First-principles data

amorphous-phase GeS$_2$, one triplet O2 molecule / rev-vdW-DF2 on r²SCAN+rVV10 geometries (remark: not checked against measurements; a learned potential made the glass; the search can miss sites where the gas takes an electron or reacts) / solution energy at the lowest site (from the free gas, negative if bound, median over 5 cells): -0.22 eV
unsupported ultrathin film of rutile-phase TiO$_2$ (P42/mnm) consisting of 6 cation planes parallel to (110), 2×1 lateral cell (38 Å²), no adsorbates, 1 substitutional Mg at Ti sites and 1 V_O, dopants in the subsurface cation layer / r²SCAN on r²SCAN+rVV10 geometries (remark: the same calculation in r2SCAN+rVV10 missed its lab check) / segregation energy from the film's middle (negative if favorable): 0.073 eV per Mg
a-HfO$_2$ with 6.7 F/nm², ligand transfer F* + BBr3 → Br* + BFBr2, which hands Br to a top Hf atom (originally bonded to 5 F and 1 O), 1.19 nm² surface cell / rev-vdW-DF2//r²SCAN+rVV10 (remark: not checked against measurements; one patch of a glass that a learned potential made; the surface is metastable, as it has a lower form) / adsorption energy before reaction (negative if bound): -1.00 eV / reaction energy (from the separated reactants to the separated products): -0.36 eV / reaction energy (from the separated reactants to the adsorbed products, before desorption): -0.41 eV / desorption energy of the gaseous product: 0.04 eV
surface reaction IrF$_6$_ads → IrF$_5$_ads + F_ads on Ir(211) with 7.3 × 10¹⁴ cm⁻² of preadsorbed CO, surface cell area 1.09 nm² / RPBE//rev-vdW-DF2 (remark: the layer has a lower arrangement that the search missed; the barrier may be too high, as the path starts above the reactants' lowest state; the layer rearranges into a higher form than its reference, and a lower one may exist; any barrier to entering the layer is left out) / energy of the transition state relative to the gas-phase reactant: 0.16 eV
bare (0001)-oriented ruthenium surface, ordered monolayer of C6H6O (R-OH → RO* + ½ H2, R = phenyl), 2-molecule cell, 4.54 molecules/nm² / rev-vdW-DF2 (remark: this kind of calculation missed its lab check; such tilts were far too large) / mean tilt of the tails from the surface normal: 38.5 degrees
Si$_3$H$_8$ adsorbed on the Ru/Si-terminated (110) facet of RuSi with CsCl-type structure at an O precoverage of 12.3 per nm², surface cell area 0.97 nm² / rev-vdW-DF2 (remark: the surface itself rearranges; the layer rearranges into a lower form than its reference; an adsorbed state may be short-lived; it may split as it lands; the layer has a lower arrangement that the search missed; the search may have missed a lower arrangement of the layer; may include a further rebuilding of the surface) / net Bader charge on the adsorbate: 0.13 e / work function change on adsorption: -0.58 eV / highest harmonic wavenumber of the adsorbate: 2196 cm-1
Co(iPr-dad)2 adsorbed on Si-terminated CoSi2(111) precovered with 16.1 Si per nm², 1.49 nm² cell, iPr-dad: 1,4-diisopropyl-1,4-diazabutadiene / optB88-vdW//rev-vdW-DF2 (remark: the same calculation in rev-vdW-DF2 missed its lab check on clean surfaces; it binds differently on the clean surface) / change in adsorption energy from the clean surface (positive if weaker): -0.10 eV
amorphous oxide of In and Ga in the atomic ratio 1:2, O atom (bonded to 1 In and 2 Ga; to 1 In and 3 Ga without the defect; 2.82 Å from the defect) at interstitial H (charge -1; as a hydroxyl; nearest metals Ga at 2.4 Å, Ga at 2.5 Å, Ga at 2.8 Å, In at 2.9 Å and In at 3.2 Å) / LAK on r²SCAN geometries (remark: such values missed their lab check; a learned potential made the glass; metals trap two of the electrons, and in HSE06 such forms are almost never as stable as charge +1; includes a lasting rearrangement of the glass) / quadrupole coupling C_Q of ¹⁷O: 3.90 MHz
In-Ga-Zn oxide (amorphous, 1:4:1 metal atomic ratio), Ga atom (neighbours O at 1.85, 1.88 and 1.89 Å; H at 1.60 Å; nearest metal In at 3.04 Å; 1.6 Å from the defect) at an O vacancy holding one H (charge 0; as H on metal; the missing O was bonded to 2 Ga and 1 Zn; nearest metals Ga at 1.8 Å, Ga at 1.9 Å, Zn at 2.1 Å, Zn at 3.5 Å and In at 3.7 Å) / r²SCAN (remark: not checked against measurements; a learned potential made the glass; it may ionize in a larger cell; this method's Ga and In couplings were 30 to 70% too small in two measured radicals; the isotropic part lacks core polarization; this form is never the stable one in HSE06) / isotropic ⁶⁹Ga hyperfine coupling: 1260 MHz / principal ⁶⁹Ga hyperfine value (smallest in size): 1230 MHz / principal ⁶⁹Ga hyperfine value (middle in size): 1231 MHz / principal ⁶⁹Ga hyperfine value (largest in size): 1320 MHz
HfO$_2$:In (Pca2₁, 6.25% cation-site substitution, 1.56% of O sites vacant for charge balance), (001) film with ε$_{xx}$ = ε$_{yy}$ = 0% in the film plane, one Hf$_{30}$In$_2$O$_{63}$ SQS supercell, homogeneous reversal via space group Pbcm, O atoms traversing the cation planes / LDA (remark: not checked against measurements) / switching barrier: 177.7 meV per formula unit / energy of the reversed state relative to the start, with the dopants left in place: 12.4 meV per formula unit / spontaneous polarization (half the charge switched along c): 67.8 μC/cm²
amorphous Ga2O3, Ga atom (bonded to 5 O; 3.91 Å from the defect) (the lower in coupling of 2 such) at an O vacancy holding one H (charge +1; as H on metal; the missing O was bonded to 3 Ga; nearest metals Ga at 1.7 Å, Ga at 1.9 Å, Ga at 2.8 Å, Ga at 2.9 Å and Ga at 3.2 Å) / r²SCAN (remark: such values missed their lab check; a learned potential made the glass) / quadrupole coupling C_Q of ⁷¹Ga: -21.1 MHz / field-gradient asymmetry η: 0.71
non-crystalline HfO$_2$ on top of a single WSe$_2$ monolayer, Se atom (bonded to 3 W at 2.52 to 2.53 Å; 3.0 Å from the defect's centre; 1.5 Å into the monolayer WSe2 from the interface) at an O dangling bond (backed by one Hf) (charge -1; 1.0 Å into the amorphous HfO2 from the interface) in a stack / r²SCAN ΔSCF on HSE06+D3(BJ) geometries (remark: atoms' shifts narrowly missed their lab check; one small model of the interface) / core-level Se 3d binding-energy shift (relative to the same atom without the defect): -0.17 eV
cubic Sc-Al compound ScAl [Pm$\bar{3}$m], W diffusion via vacancies, substitutional on the Al site, paired with V_Al / r²SCAN (remark: not checked against measurements; the whole cell distorts, so it may depend on the cell's size; an upper bound; activation energies built on it missed their lab check) / migration barrier (in all three dimensions): 2.95 eV / top of the highest hop in which the guest moves (above the lowest guest-vacancy pair): 2.89 eV
ZrN [Fm-3m], Nb on Zr's site, rich limits set by the pure elements or spontaneous vacancies, ignoring other compounds / r²SCAN (remark: not checked against measurements) / solution energy (Zr-rich, Nb from bulk Nb): 1.21 eV / solution energy (N-rich, Nb from bulk Nb): -1.01 eV
amorphous Ga-Zn oxide (Ga:Zn = 5:1), O atom (neighbours Ga at 1.89 Å (which has 4 O), Ga at 1.92 Å (5 O), Ga at 1.94 Å (5 O)), defect-free, quenched sample 7, 1 eV broadening, energy scale calibrated to ZnO's measured peak / LAK with a full core hole on r²SCAN geometries (remark: not checked against measurements; a learned potential made the glass) / peak cross-section of the O K-edge absorption (1st of 3 peaks): 1.38 Mb / peak cross-section of the O K-edge absorption (2nd of 3 peaks): 0.83 Mb / peak cross-section of the O K-edge absorption (3rd of 3 peaks): 0.43 Mb
aluminum arsenide, As-site vacancy next to a H interstitial defect, charge 0, C2v symmetry, local vibrational mode: the 2nd highest of 7, a bend or wag of H across its bonds to Al and Al / r²SCAN (remark: the cell may be too small; may depend on the cell's size and k-points) / harmonic wavenumber: 709 cm-1 / harmonic wavenumber (D in place of the defect's H): 507 cm-1
pristine (100) face of MgO, ordered monolayer of the amine C18H39N (R-NH2 → RNH2*, R = octadecyl), 2-molecule cell, 3.25 molecules/nm² / rev-vdW-DF2 (remark: not checked against measurements) / reaction energy per molecule (from the uncoated surface and the gas, negative if favourable): -2.08 eV / reaction energy per area (from the uncoated surface and the gas, negative if favourable): -6.8 eV/nm²
β-Si$_3$N$_4$(0001) (NH$_2$: 6.0 nm⁻², NH: 6.0 nm⁻²), band of the symmetric C-H stretch of CH2 bonded to two C (mixed with the C-H stretch of CH2 bonded to two C; one mode per cell) at the reacting site after the step Ru(chd)(CO)3 → Ru(chd)(CO)2* + CO (chd = 1,3-cyclohexadiene), cell area 1.5 nm² / GGA-PBEsol (remark: the product may have lower forms) / mean length of the stretching bonds: 1.110 Å
rutile titania [P4$_2$/mnm], substitutional Tc impurity at the Ti site, charge +2, spin 1/2, about C2 symmetry, nucleus: O with 1 Tc at 1.89 Å and 2 Ti at 2.04 to 2.07 Å, 1.89 Å from the atom with the most spin, mean of 4 alike / r²SCAN on HSE06 geometries / quadrupole coupling eQVzz/h of ¹⁷O: -2.31 MHz / net spin on the atom (in its Voronoi cell): 0.049 electrons
cubic indium(III) arsenide [F$\bar{4}$3m], compression ∥ [100], all other σ$_{ij}$ = 0 / GGA-PBEsol / true compressive stress (at 24% compressive strain): 4.44 GPa
amorphous Al$_2$O$_3$/amorphous InGaZnO$_4$ heterostructure, O vacancy with added 2 H (charge +4; 6.3 Å into the amorphous InGaZnO4 from the interface; nearest its centre are Ga at 1.8 Å, O at 2.1 Å and O at 2.1 Å) in a stack / PBEsol on HSE06 geometries (remark: atoms' shifts narrowly missed their lab check; one small model of the interface; includes a wider rearrangement of the stack; an unsure alignment; the passivant doesn't stay bonded at the defect) / initial-state O 1s binding-energy shift caused by the defect (one atom 3.3 Å from the defect's centre): 0.44 eV / initial-state Zn 2p binding-energy shift caused by the defect (one atom 3.8 Å from the defect's centre): 0.81 eV / initial-state O 1s binding-energy shift caused by the defect (one atom 3.9 Å from the defect's centre): 0.55 eV / initial-state In 3d binding-energy shift caused by the defect (one atom 4.7 Å from the defect's centre): 0.33 eV / initial-state O 1s binding-energy shift caused by the defect (one atom 4.7 Å from the defect's centre): 0.35 eV / initial-state O 1s binding-energy shift caused by the defect (one atom 4.8 Å from the defect's centre): 0.24 eV
Zn substituting for Hf near the a-HfO$_2$/a-In$_3$GaZn$_2$O$_8$ interface, 1.7 Å deep in the a-HfO$_2$ layer measured from interface 2, bonded to 6 O / HSE (remark: one site in one model; a metastable level; involves a charge at which the stack's own anions bond to each other; not converged with the cell's size; this method missed its lab check; includes rebonding) / mass-weighted displacement ΔQ between the charge states (+2/+1): 9.6 amu^½ Å
amorphous oxide of Ga and Zn in the atomic ratio 2:1, 11 non-hydroxyl O atoms (those within 4 Å of the defect) at interstitial H (charge +1; as a hydroxyl; nearest metals Zn at 2.4 Å, Ga at 2.4 Å, Ga at 2.6 Å, Zn at 2.6 Å and Ga at 2.8 Å) / r²SCAN (remark: not checked against measurements; a learned potential made the glass; includes a lasting rearrangement of the glass; without the cell's charged background, about 0.2 eV higher per unit of positive charge) / mean initial-state O 1s binding-energy shift (relative to the same atoms without the defect): -0.03 eV
amorphous oxide of In and Zn in the atomic ratio 5:1, O atom (bonded to 3 In; 3.79 Å from the defect) at an O vacancy with one H 3.7 Å away (charge -1; as H on metal; the missing O was bonded to 3 In; the metals nearest to the vacant site are In at 1.9 Å, In at 2.0 Å, In at 2.4 Å, In at 2.7 Å and Zn at 4.0 Å) / r²SCAN (remark: such values missed their lab check; a learned potential made the glass; the structure isn't a minimum in HSE06; it may ionize in a larger cell; metals trap two of the electrons, and in HSE06 such forms are almost never as stable as charge +1) / quadrupole coupling C_Q of ¹⁷O: 7.37 MHz / field-gradient asymmetry η: 0.26
amorphous oxide of Ga and Zn in the atomic ratio 1:1, O atom (bonded to 1 Ga and 3 Zn at 1.84 to 2.11 Å) (the higher in coupling of 2 such), non-defective cell, melt-quench realization 7 / LAK on r²SCAN geometries (remark: such values missed their lab check; a learned potential made the glass) / quadrupole coupling C_Q of ¹⁷O: 2.46 MHz
CH$_2$CNCH$_2$* dissociating to CH$_2$NCCH* + H* on Al/Cu-terminated η2-CuAl(001) (b < c < a) / RPBE//rev-vdW-DF2 (remark: not checked against measurements) / reaction energy (each species adsorbed separately): 0.34 eV
gaseous SrCp, name: (cyclopentadienyl)strontium / G0W0@ωB97X-D3(BJ)//ωB97X-D3(BJ) (remark: not checked against measurements) / binding energy of occupied level 7 (counted from the highest, with levels of like energy grouped): 17.6 eV / binding energy of occupied level 8 (counted from the highest, with levels of like energy grouped): 22.0 eV / binding energy of occupied level 9 (counted from the highest, with levels of like energy grouped): 26.4 eV
Al vacancy near the interface of SiO$_2$ on polar Al$_{0.25}$Ga$_{0.75}$N surfaces, depth 5.9 Å into Al$_{0.25}$Ga$_{0.75}$N from interface 1 (metal-face Al$_{0.25}$Ga$_{0.75}$N(0001)/SiO$_2$ interface), bonded to 4 N / HSE (remark: one site in one model; the defect moves or rebonds away from this site; this method missed its lab check) / isotropic N-14 hyperfine coupling of the atom with the most spin (charge state +4): 28.5 MHz
Ge–Ge bond-breaking reaction of N(CH$_3$)$_4$⁺/OH⁻ with GeH(OH)$_2$-GeH$_3$, a cluster model for germanium, in water, 3 extra explicit H2O, [preassociated etchant] = 1 M, associative mechanism / LC-ωPBE-D3(BJ)/SMD//B3LYP-D4 (remark: this method missed its lab check; ωB97M-V's barriers for Ge and SiGe are far above those from measured etch rates) / Gibbs energy barrier at 25 °C (largest rise from the reactants or any minimum reached first): 75.4 kJ/mol / log10 of the Eyring rate per bond in s⁻¹ (25 °C, 1 mol/L of preassociated etchant): -0.4
cubic gallium antimonide [F$\bar{4}$3m], pure shear stress on the (111) plane in the [$\bar{1}$$\bar{1}$2] direction / GGA-PBEsol / true shear stress (at 1.4% shear strain): 0.37 GPa / true shear stress (at 3.5% shear strain): 0.95 GPa / true shear stress (at 7% shear strain): 1.94 GPa / true shear stress (at 10.5% shear strain): 2.97 GPa / true shear stress (at 14% shear strain): 3.89 GPa / true shear stress (at 17.5% shear strain): 4.69 GPa
gallium(III) phosphide, substitutional Mg impurity at the Ga site next to a P-site vacancy, charge -3, spin 1/2, about Cs symmetry, nucleus: P with 4 Ga at 2.36 to 2.38 Å, 6.27 Å from the atom with the most spin, mean of 2 alike / PBEsol on HSE06 geometries / net spin on the atom (in its Voronoi cell): 0.021 electrons
cubic diamond (carbon), Sb at a substitutional site, charge 0, spin 1/2, about C3v symmetry, nucleus: C with 4 C at 1.53 to 1.55 Å, 4.39 Å from the atom with the most spin, mean of 3 alike / HSE (remark: the cell is far too small for this state) / isotropic ¹³C hyperfine coupling a: 39.6 MHz / axial ¹³C hyperfine coupling b (A∥ = a + 2b): 0.46 MHz / net spin on the atom (in its Voronoi cell): 0.009 electrons / net s spin on the atom (in its PAW sphere): 0.005 electrons / net p spin on the atom (in its PAW sphere): 0.001 electrons